Computed values

- CsNa2TlCl4 in P2/m: AK13 (remark: doubtful) electron effective mass m* 1.58 m0
- Al3AsSb2 in I-4m2: TASK calculated band gap 2.00 eV
- Ti2SSeTe2 in P3m1: r2SCAN+rVV10 minimum optical phonon frequency ω_min at the Γ point (imaginary modes negative) 23.41 1/cm
- BaWF6 in R-3m, fixed BaPbF6 cell: hybrid DFT (HSE06) (remark: doubtful: a missing or small moment may come from starting with too little spin, or none) calculated minimum direct band gap 1.577 eV
- Sc2SbP in P63/mmc: DFT (PBEsol) bulk modulus B0 84 GPa
- ErWO4 in Cmmm: hybrid DFT (HSE06) atomic volume 12.8 A^3/atom
- Ta2W2Ag in I4/mmm: DFT (r2SCAN) density ρ 16.30 g/cm³, mean distance to the closest neighbouring atom 2.788 Å, lattice parameter along the a axis 3.222 Å, unit cell dimension c 16.43 Å, average nearest-neighbor distance at the 8-coordinate Ag site 2.857 Å
- KLa2F7 in Cmmm: MS-PBEl (remark: doubtful: it includes the strain energy of another functional's geometry) enthalpy of formation -3.77 eV/atom
- Zr2TiAg in P4/mmm, on the lattice of Zr2TiCu: PET-MAD-S 1.6 (machine-learned potential) (remark: doubtful: it relaxed to a cell whose proportions differ from the given one's by over 8%; without LO-TO splitting) highest optical phonon frequency at Γ 233 1/cm
- Ti3WPd2 in Cmmm: hybrid DFT (HSE06) minimum optical phonon frequency ω_min at the Γ point (imaginary modes negative) 84.14 1/cm
- barium zinc oxide (BaZnO2) in Cmcm, ε_biax = +2% in the (010) plane: rigid-ion Morse (force field) energy relative to the unstrained structure 4.578 meV/atom, average in-plane stress (σxx + σyy)/2 (tensile > 0) 2.328 GPa
- HfRuIrAl in F-43m, on the lattice of TiRuIrAl: M11 calculated band gap 4.59 eV